{"compound": "Ba3Ge2As4", "space_group": "C2/c", "method": "r²SCAN + spin-orbit coupling", "spin splitting of the valence band [meV]": 0.00, "valence-band spin-splitting coefficient α [eV Å]": 0.00, "SOC-induced conduction-band spin splitting [meV]": 0.00, "conduction-band spin-splitting coefficient α [eV Å]": 0.00}
{"compound": "ScSeCl", "space_group": "P42/mmc, #131", "method": "r²SCAN + spin-orbit coupling", "spin splitting of the valence band [meV]": 0.00, "valence-band spin-splitting coefficient α [eV Å]": 0.00, "SOC-induced conduction-band spin splitting [meV]": 0.00, "conduction-band spin-splitting coefficient α [eV Å]": 0.00}
{"compound": "Ag2ZnBr4", "space_group": "I-42m, #121", "method": "r²SCAN + spin-orbit coupling", "spin splitting of the valence band [meV]": 0.00, "valence-band spin-splitting coefficient α [eV Å]": 0.12, "SOC-induced conduction-band spin splitting [meV]": 0.00}
{"compound": "RbLiTiSe3", "space_group": "C2/c", "method": "r²SCAN + spin-orbit coupling", "spin splitting of the valence band [meV]": 0.00, "valence-band spin-splitting coefficient α [eV Å]": 0.00, "SOC-induced conduction-band spin splitting [meV]": 0.00, "conduction-band spin-splitting coefficient α [eV Å]": 0.00}
{"compound": "C12H9AgN4O3", "space_group": "P-1, #2", "method": "r²SCAN + spin-orbit coupling", "spin splitting of the valence band [meV]": 0.00, "valence-band spin-splitting coefficient α [eV Å]": 0.00, "SOC-induced conduction-band spin splitting [meV]": 0.00, "conduction-band spin-splitting coefficient α [eV Å]": 0.00}
{"compound": "C12H30N4O4", "space_group": "P-1, #2", "method": "r²SCAN + spin-orbit coupling", "spin splitting of the valence band [meV]": 0.00, "valence-band spin-splitting coefficient α [eV Å]": 0.00, "SOC-induced conduction-band spin splitting [meV]": 0.00, "conduction-band spin-splitting coefficient α [eV Å]": 0.00}
{"compound": "Tl6PbCl8", "space_group": "R-3, #148", "method": "r²SCAN + spin-orbit coupling", "spin splitting of the valence band [meV]": 0.00, "valence-band spin-splitting coefficient α [eV Å]": 0.00, "SOC-induced conduction-band spin splitting [meV]": 0.00, "conduction-band spin-splitting coefficient α [eV Å]": 0.00}
{"compound": "Ba3Ti2S7", "space_group": "Cmmm", "method": "r²SCAN + spin-orbit coupling", "spin splitting of the valence band [meV]": 0.00, "valence-band spin-splitting coefficient α [eV Å]": 0.00, "SOC-induced conduction-band spin splitting [meV]": 0.00, "conduction-band spin-splitting coefficient α [eV Å]": 0.00}
{"compound": "ZnSO4 (anhydrous zinc sulfate)", "space_group": "I-4, #82", "method": "r²SCAN + spin-orbit coupling", "spin splitting of the valence band [meV]": 0.00, "SOC-induced conduction-band spin splitting [meV]": 0.00}
{"compound": "Li3AuO3", "space_group": "P42/mnm, #136", "method": "r²SCAN + spin-orbit coupling", "spin splitting of the valence band [meV]": 0.00, "valence-band spin-splitting coefficient α [eV Å]": 0.00, "SOC-induced conduction-band spin splitting [meV]": 0.00, "conduction-band spin-splitting coefficient α [eV Å]": 0.00}
{"compound": "Mg3TeO6 (magnesium orthotellurate)", "space_group": "P21/c, #14", "method": "r²SCAN + spin-orbit coupling", "spin splitting of the valence band [meV]": 0.00, "valence-band spin-splitting coefficient α [eV Å]": 0.00, "SOC-induced conduction-band spin splitting [meV]": 0.00, "conduction-band spin-splitting coefficient α [eV Å]": 0.00}
{"compound": "C15H15NO3S", "space_group": "P-1, #2", "method": "r²SCAN + spin-orbit coupling", "spin splitting of the valence band [meV]": 0.00, "valence-band spin-splitting coefficient α [eV Å]": 0.00, "SOC-induced conduction-band spin splitting [meV]": 0.00, "conduction-band spin-splitting coefficient α [eV Å]": 0.00}
{"compound": "C6H11NO3S", "space_group": "C2, #5", "method": "r²SCAN + spin-orbit coupling", "spin splitting of the valence band [meV]": 0.00, "SOC-induced conduction-band spin splitting [meV]": 0.00}
{"compound": "Na2OsO5", "space_group": "Cc, #9", "method": "r²SCAN + spin-orbit coupling", "spin splitting of the valence band [meV]": 0.00, "SOC-induced conduction-band spin splitting [meV]": 30}
{"compound": "C12H12Cl2N2O4S", "space_group": "P-1, #2", "method": "r²SCAN + spin-orbit coupling", "spin splitting of the valence band [meV]": 0.00, "valence-band spin-splitting coefficient α [eV Å]": 0.00, "SOC-induced conduction-band spin splitting [meV]": 0.00, "conduction-band spin-splitting coefficient α [eV Å]": 0.00}
{"compound": "Ag6Ge2O7", "space_group": "P21, #4", "method": "r²SCAN + spin-orbit coupling", "spin splitting of the valence band [meV]": 8, "SOC-induced conduction-band spin splitting [meV]": 0.00}